First-principles data

Calculations on Pd on a lattice site (Pd_Si) in diamond cubic Si (space group Fd-3m) (charge +1, spin 1/2, about C3v symmetry) with PBEsol on HSE06 geometries yield a net spin on all the Pd atoms of 0.16 electrons and a net spin on all the Si atoms of 0.84 electrons.